Ir$_5$Mo$_4$Mg (P4/mmm) by SevenNet-l3i5 (machine-learned potential) => elastic constant C44 139.1 GPa, Poisson's ratio (Hill average) 0.322, longitudinal speed of sound in a polycrystal 5.016 km/s, transverse speed of sound in a polycrystal 2.572 km/s, elastic Debye temperature 345.6 K
GaInAsSb (P3m1) by SevenNet-l3i5 (machine-learned potential) => elastic constant C44 17.65 GPa, Poisson's ratio (Hill average) 0.300, longitudinal speed of sound in a polycrystal 3.571 km/s, transverse speed of sound in a polycrystal 1.908 km/s, elastic Debye temperature 205.0 K
CuNiMo (P-6m2) by SevenNet-0 (machine-learned potential) => elastic constant C44 46.30 GPa, Poisson's ratio (Hill average) 0.368, longitudinal speed of sound in a polycrystal 5.544 km/s, transverse speed of sound in a polycrystal 2.536 km/s, elastic Debye temperature 363.6 K
SrOs2O6 (P-31m) by DFT-r2SCAN => elastic constant C44 40.05 GPa, Poisson's ratio (Hill average) 0.345, longitudinal speed of sound in a polycrystal 4.527 km/s, transverse speed of sound in a polycrystal 2.202 km/s, elastic Debye temperature 305.5 K
CoSnGe (F-43m) by DFT-PBEsol => elastic constant C44 28.57 GPa, Poisson's ratio (Hill average) 0.368, longitudinal speed of sound in a polycrystal 4.516 km/s, transverse speed of sound in a polycrystal 2.063 km/s, elastic Debye temperature 269.9 K
Cl3RbSr (P4/mbm, tetragonal) by DFT-HSE06 => elastic constant C44 8.46 GPa, Poisson's ratio (Hill average) 0.300, longitudinal speed of sound in a polycrystal 3.583 km/s, transverse speed of sound in a polycrystal 1.914 km/s, elastic Debye temperature 195.4 K
Ir2PtCo3 (P4/mmm) by DFT-r2SCAN (remark: doubtful) => elastic constant C44 140.8 GPa, Poisson's ratio (Hill average) 0.294, longitudinal speed of sound in a polycrystal 4.972 km/s, transverse speed of sound in a polycrystal 2.686 km/s, elastic Debye temperature 378.1 K
Sc2PdAg (P4/mmm) by PET-MAD-S 1.6 (machine-learned potential) => elastic constant C44 41.73 GPa, Poisson's ratio (Hill average) 0.318, longitudinal speed of sound in a polycrystal 4.537 km/s, transverse speed of sound in a polycrystal 2.345 km/s, elastic Debye temperature 293.3 K
SnNiHf$_4$ (P4/mcc) by SevenNet-0 (machine-learned potential) => elastic constant C44 20.01 GPa, Poisson's ratio (Hill average) 0.414, longitudinal speed of sound in a polycrystal 3.346 km/s, transverse speed of sound in a polycrystal 1.285 km/s, elastic Debye temperature 158.5 K
Hf2Pt2GaBi (I-42d) by PET-MAD-S 1.6 (machine-learned potential) => elastic constant C44 55.97 GPa, Poisson's ratio (Hill average) 0.327, longitudinal speed of sound in a polycrystal 3.857 km/s, transverse speed of sound in a polycrystal 1.957 km/s, elastic Debye temperature 236.8 K
TiWP2 (P-3m1) by SevenNet-l3i5 (machine-learned potential) => elastic constant C44 145.1 GPa, Poisson's ratio (Hill average) 0.292, longitudinal speed of sound in a polycrystal 5.724 km/s, transverse speed of sound in a polycrystal 3.102 km/s, elastic Debye temperature 421.3 K
AgAuZr$_2$ (I4/mmm) by EAM (force field) => elastic constant C44 45.30 GPa, Poisson's ratio (Hill average) 0.402, longitudinal speed of sound in a polycrystal 4.041 km/s, transverse speed of sound in a polycrystal 1.635 km/s, elastic Debye temperature 200.7 K